Computed values

| compound | space group | system | theory | remark | result | experiment |
|---|---|---|---|---|---|---|
| ThSiO₄ (thorium silicate) | - | thin (110)-oriented layer, about 13 Å thick | PBEsol | - | VBM depth below vacuum 7.1 eV | - |
| tetragonal In₂AlAs₃ | No. 119 | (100) facet, 10.5 Å film | HSE06@PBE | - | VBM depth below vacuum 5.3 eV | - |
| AlB2-type lutetium diboride | - | (11-20) facet, 11.3 Å film | MACE-MPA-0 (machine-learned potential) | - | surface energy 2.5 J/m2 | - |
| tetragonal lead titanate | - | V_{Ti}⁰, 30-atom cell, from the pure elements | PBEsol | - | E_form 12.0 eV | - |
| rhombohedral In₂Ga₃As₅ | No. 160 | (11-20) facet, 4.2 Å film | PBE | - | surface energy 0.4 J/m2 | - |
| tetragonal KTaO₃ (potassium tantalate) | No. 99 | - | PBEsol | - | mean electronic dielectric constant ε∞ 5.530; directionally averaged long-wavelength refractive index 2.352; optical birefringence (extraordinary minus ordinary) 0.000 | KTaO3 (Pm-3m): electronic permittivity 4.592; KTaO3 (cubic, Pm-3m): refractive index 2.24 (single crystal, at 623 nm) |
| B1 indium nitride | - | - | PBE | - | mean density of states in a window of roughly ±0.2 eV centred on EF 0.014 states/eV per atom | - |
| orthorhombic BN (boron nitride) | No. 42 | V_{N}⁰, 24-atom cell | HSE06 | doubtful: the moment doesn't fit the electron count, so bands are partly filled on this k-mesh | calculated widest DOS gap near the Fermi level EF 3.026 eV; calculated occupied-unoccupied gap 0.000 eV; total magnetization of the cell 0.750 μ_B; largest local magnetic moment (spin contribution) 0.075 μ_B | undoped BN (hexagonal, P63/mmc): band gap 5.9 eV (direct) |
| Ba5P4 | Pnma | (100) surface, 8.3 Å film | r2SCAN | - | EA 1.3 eV | - |
| monoclinic SnSiO₄ | No. 3 | - | HSE06@PBE | - | calculated widest DOS gap near the Fermi level EF 4.346 eV; calculated occupied-unoccupied gap 4.346 eV | - |
| InAs (indium arsenide) | - | (110) facet, 4.3 Å film | HSE06 | - | VBM depth below vacuum 5.5 eV | ionisation energy 5.31 eV (single crystal, (110) face, 2.5e+15 carriers per cm³, 300 K, photoelectric emission) |
| MnP-type platinum monogermanide | - | (100) facet, 11.6 Å film | PBE | - | workfunction 4.8 eV | - |
| rhombohedral ZnInAlS₄ | No. 160 | Ga_{In}, 1 in 4 | PBE | - | length of lattice vector a 3.924 Å; lattice constant c 32.45 Å; mean dopant–neighbour distance over the 6 closest atoms 2.552 Å; relative change in volume per atom -1.587 % | - |
| alpha-gallium oxide | No. 167 | (0001) facet, 4.5 Å film | PBE | - | EA 3.9 eV | Ga2O3 (C2/m): electron affinity 4 eV |
| tetragonal tungsten disilicide | No. 139 | Nb_{W}, under +2% of biaxial strain in the (001) plane, 1 in 9 | PBE | doubtful: it includes the strain energy of another functional's geometry | substitutional energy -0.5 eV | - |
| Si₅C | - | thin (11-20)-oriented layer, about 7 Å thick ({110} on the underlying cubic axes), with Ge for the outermost Si | PBE+D3 | - | workfunction 4.6 eV | - |